When trigonal Pb<sub>2</sub>HgS<sub>3</sub> (space group P-3m1, trigonal) is calculated with PET-MAD-S 1.6 (machine-learned potential), the lowest zone-center optical phonon frequency (negative if imaginary) is -100.7 cm-1.